Calculated properties

r²SCAN gives a Tc-for-Hf substitution in monoclinic HfO2 (net spin moment: 1 μB for charge -2, 0 μB for charge -3) (remark: one charge is never the lowest (negative U); a lower electronic state was found; the host also self-traps holes; such energies were too low in their lab check) a classical (Franck-Condon) emission energy for radiative hole capture at charge -3 of 3.11 eV.